Ni$_{4}$AuZn$_{3}$ [Pmma, no. 51], neutral gold on the zinc site (AuZn) (site 2 of 3), pure-element reservoirs, 32-atom supercell | r2SCAN+rVV10 | formation energy: 0.7 eV
Ta2O5 [Cmcm], neutral H interstitial, 42-atom cell, O-rich | r2SCAN+D3(BJ)-ATM | formation energy: 0.4 eV
LaYO3 [P-6m2], neutral La vacancy, 30-atom cell, from the pure elements | MS-PBEl (remark: doubtful: it includes the strain energy of another functional's geometry) | formation energy: 10.1 eV
CaNi$_{3}$Al$_{2}$ [P6/mmm, no. 191], neutral vacancy on the calcium sublattice (VCa), pure-element reservoirs, 36-atom supercell | DFT-r2SCAN | formation energy: 2.4 eV
Sn$_{3}$Ge$_{4}$SeTe$_{6}$ [Cm, no. 8], neutral selenium on the tellurium site (SeTe) (site 6 of 6), pure-element reservoirs, 42-atom supercell | DFT (LDA) | formation energy: -0.2 eV
Ca$_{4}$Sn$_{3}$GeN$_{8}$ [R$\bar{3}$m, no. 166], neutral vacancy on the calcium sublattice (VCa) (site 1 of 2), pure-element reservoirs, 32-atom supercell | SevenNet-l3i5 (machine-learned potential) | formation energy: 3.3 eV
NbMo2RuN4 [P3m1], neutral Ru vacancy, 32-atom cell, from the pure elements | DFT-PBEsol | formation energy: -2.1 eV
TaMo$_{3}$ [P4/mmm, no. 123], neutral vacancy on the molybdenum sublattice (VMo) (site 1 of 4), 32-site supercell, μ_Ta at the Ta-rich limit | DFT-PBEsol | formation energy: 3.4 eV
YScN$_{2}$ [P$\bar{3}$m1, no. 164], neutral vacancy on the yttrium sublattice (VY) (site 1 of 2), pure-element reservoirs, 48-atom supercell | DFT (LDA) (remark: doubtful: it includes the strain energy of another functional's geometry) | formation energy: 9.5 eV
Hf$_{2}$Al$_{2}$Si$_{2}$C$_{5}$ [R3m, no. 160], neutral silicon on the aluminum site (SiAl) (3-fold site), pure-element reservoirs, 44-atom supercell | DFT-HSE06 (remark: doubtful: it includes the strain energy of another functional's geometry) | formation energy: 1.7 eV
hafnium nitride [P6$_{3}$/mmc, no. 194], neutral vacancy on the hafnium sublattice (VHf), 36-site supercell, μ_N at the N-rich limit | DFT-r2SCAN | formation energy: -0.4 eV
Bi2Sb2Se3Te3, neutral Sb-on-Te antisite (6-fold site) in a sheet, 20-atom cell, from the pure elements | DFT-PBEsol (remark: doubtful) | formation energy: 1.2 eV
La9Ru4In5 [I4/mmm], neutral Ru interstitial, 36-atom cell, from the pure elements | r2SCAN+SOC (remark: doubtful: it includes the strain energy of another functional's geometry) | formation energy: 0.7 eV
BaMg$_{4}$Ge$_{2}$Si [P4/mmm, no. 123], neutral vacancy on the silicon sublattice (VSi), pure-element reservoirs, 32-atom supercell | PET-OMAD-S (machine-learned potential) | formation energy: 1.7 eV
Mg$_{3}$Sc$_{6}$O [R$\bar{3}$m, no. 166], neutral scandium on the magnesium site (ScMg), pure-element reservoirs, 40-atom supercell | MACE-MPA-0 (machine-learned potential) | formation energy: -0.1 eV
WTi$_{5}$C$_{4}$Si$_{2}$ [P3m1, no. 156], neutral vacancy on the silicon sublattice (VSi) (next to 3 Ti and 3 W), pure-element reservoirs, 48-atom supercell | DFT-HSE06 (remark: doubtful: it includes the strain energy of another functional's geometry) | formation energy: 2.1 eV
Hg3Zn3SeTe5 [Pm], neutral Hg vacancy (site 2 of 3), 24-atom cell, from the pure elements | r2SCAN+D3(BJ)-ATM+SOC | formation energy: 1.5 eV
SrB$_{2}$NbO$_{6}$ [R$\bar{3}$, no. 148], neutral vacancy on the boron sublattice (VB), pure-element reservoirs, 30-atom supercell | SevenNet-0 (machine-learned potential) | formation energy: 0.4 eV
Sc$_{4}$AsSb$_{2}$Bi [P2/m, no. 10], neutral arsenic on the bismuth site (AsBi), pure-element reservoirs, 32-atom supercell | WC (remark: doubtful: it includes the strain energy of another functional's geometry) | formation energy: -1.3 eV
LaY$_{3}$O$_{6}$ [R3, no. 146], neutral lithium in an interstitial position (Li$_{\mathrm{i}}$), pure-element reservoirs, 30-atom supercell | DFT-r2SCAN | formation energy: 1.6 eV
Ba$_{2}$In$_{3}$Ga$_{4}$Sn [P$\bar{4}$m2, no. 115], neutral gallium interstitial (Ga$_{\mathrm{i}}$), pure-element reservoirs, 30-atom supercell | DFT-r2SCAN (remark: doubtful) | formation energy: 1.7 eV
Hf$_{4}$ZnInN$_{2}$ [P$\bar{6}$m2, no. 187], neutral vacancy on the hafnium sublattice (VHf) (site 2 of 2), pure-element reservoirs, 32-atom supercell | DFT-PBEsol | formation energy: 3.5 eV
Bi$_{2}$InO$_{4}$F [C2/m, no. 12], neutral oxygen interstitial (O$_{\mathrm{i}}$), pure-element reservoirs, 24-atom supercell | DFT-PBEsol | formation energy: 1.8 eV
Ge$_{2}$SiC [Pm, no. 6], neutral vacancy on the germanium sublattice (VGe) (site 2 of 6), pure-element reservoirs, 24-atom supercell | DFT-r2SCAN | formation energy: 0.8 eV
CdHg$_{4}$As$_{2}$I$_{4}$ [P2$_{1}$, no. 4], neutral vacancy on the mercury sublattice (VHg) (site 4 of 4), pure-element reservoirs, 44-atom supercell | PET-MAD-S 1.6+D3(BJ) (machine-learned potential) | formation energy: 1.6 eV
Y$_{6}$IrO$_{12}$ [R$\bar{3}$, no. 148], neutral oxygen interstitial (O$_{\mathrm{i}}$), pure-element reservoirs, 38-atom supercell | DFT-PBEsol | formation energy: 1.2 eV
Zr$_{4}$IrGa [P4/mcc, no. 124], neutral zirconium on the gallium site (ZrGa), pure-element reservoirs, 24-atom supercell | DFT-HSE06 (remark: doubtful: it includes the strain energy of another functional's geometry) | formation energy: 2.1 eV
In4Al2NP5 [Pm], neutral P interstitial, 24-atom cell, from the pure elements | DFT (LDA) (remark: doubtful: it includes the strain energy of another functional's geometry) | formation energy: 1.8 eV
La$_{2}$YLuO$_{6}$ [P2$_{1}$/c, no. 14], neutral vacancy on the yttrium sublattice (VY), pure-element reservoirs, 40-atom supercell | PET-OMat-S+D3(BJ) (machine-learned potential) | formation energy: 13.4 eV
Cd$_{3}$SSe$_{2}$ [P6$_{3}$mc, no. 186], neutral vacancy on the cadmium sublattice (VCd) (next to 3 S and 1 Se), pure-element reservoirs, 48-atom supercell | DFT-r2SCAN | formation energy: 4.3 eV
Rh6B2Sn3Bi2 [P-62m], neutral Bi vacancy, 26-atom cell, from the pure elements | DFT-r2SCAN | formation energy: 1.7 eV
MgLa$_{3}$O [Pm$\bar{3}$m, no. 221], neutral vacancy on the magnesium sublattice (VMg), pure-element reservoirs, 40-atom supercell | DFT-PBEsol (remark: doubtful) | formation energy: 2.0 eV